| Formula | System | Method | Average DOS within approximately ±0.2 eV of the Fermi level [states/eV per atom] |
|---|---|---|---|
| intermetallic Zr₄PtZn | thin (100)-oriented layer, ~11 Å slab cut parallel to the {001} planes of the tetragonal parent structure | WC | 1.208 |